DFT results

HSE06 with spin-orbit coupling gives orthorhombic Li2NbO4Ta (Pmma) a calculated electronic band gap of 2.40 eV. r2SCAN+rVV10 predicts that hexagonal MnSe6Ta3 (P6322) has a calculated electronic band gap of 0.00 eV. G0W0 with spin-orbit coupling gives monoclinic Lu14O47Si14 (C2/m) a calculated electronic band gap of 6.32 eV. HSEsol gives tetragonal Li2Mg3P4Sn (I-42m) a calculated electronic band gap of 2.19 eV.